Computed values

KAuSe (Cmcm); DFT-r2SCAN; net spin moment 0.00 μ_B/atom
hexagonal GaP; a calculation of effective masses (r2SCAN on HSE06's structure, without spin-orbit coupling); vertical energy spacing from the valence band edge to the next band below 0.00 eV